Simulation summary

r²SCAN predicts that the (110) surface of MnRu2O6 (P42/mnm) has a surface energy γ of 1.21 J m⁻².
r²SCAN predicts that the (111) surface of Bi2TeO6 (Cmce) has a surface energy γ of 0.94 J m⁻².
r²SCAN+rVV10 gives the tetragonal Zn3TeSe2(112) surface (#119) a surface energy γ of 0.62 J m⁻².
r²SCAN predicts that the L10 NiPt(001) surface (#123) has a surface energy γ of 2.37 J m⁻².
r²SCAN+U predicts that the (100) surface of LiMg2Fe3O4(BO3)2 (Pbam) has a surface energy γ of 1.97 J m⁻².
r²SCAN gives the orthorhombic Na3FeAs2(010) surface (#72) a surface energy γ of 0.32 J m⁻².
r²SCAN gives the (02-21) surface of Li2RuNbO6 (R3) (remark: may be polar) a surface energy γ of 1.21 J m⁻².
r²SCAN predicts that the half-Heusler MgCuSb(100) surface has a surface energy γ of 0.89 J m⁻².